Calculated properties

According to r²SCAN molecular dynamics, one impact of a neutral 25 eV Ar atom on hydroxylated (-111) surface of monoclinic HfO2, with 2.3 terminal and 2.3 bridging OH per nm², after 4.6 OH per nm² have been exchanged for Cl (incident along the surface normal, aim point 0.1 Å from the topmost Hf, trajectory 1.97 Å from Cl (1.2 Å above the top) and 0.10 Å from Hf (0.3 Å below the top), T = 0 K) (remark: the total energy wasn't well conserved; one trajectory, not a mean) has a greatest recoil energy of any of the slab's O atoms of 0.97 eV, a greatest recoil energy of any of the slab's Hf atoms of 9.17 eV and a greatest recoil energy of any of the slab's Cl atoms of 1.72 eV. According to r²SCAN molecular dynamics, one impact of a neutral 25 eV Kr atom on SiO2 (amorphous, 1.4 free OH/nm²) (incident along the normal, aimed at a point 0.1 Å from the highest Si atom, on a line that passes 1.28 Å from O at the top and 1.96 Å from H 0.1 Å above the top, slab at 0 K) (remark: the total energy wasn't well conserved; one trajectory, not a mean; a learned potential made the glass) has a greatest recoil energy of any of the slab's O atoms of 4.39 eV, a greatest recoil energy of any of the slab's Si atoms of 4.10 eV and a greatest recoil energy of any of the slab's H atoms of 0.45 eV.